Computed values

[PBEsol] NiAl (space group Pm-3m), zirconium atoms randomly occupying aluminum lattice sites, concentration 12% on the aluminum sublattice, 6.1 per 100 sites overall: typical Zr–Zr nearest-neighbor distance = 3.65 Å, typical nearest-neighbor distance from Zr to Al = 2.90 Å, typical nearest-neighbor distance from Zr to Ni = 2.56 Å, typical Al–Al nearest-neighbor distance = 2.84 Å, typical nearest-neighbor distance from Al to Ni = 2.46 Å, typical Ni–Ni nearest-neighbor distance = 2.81 Å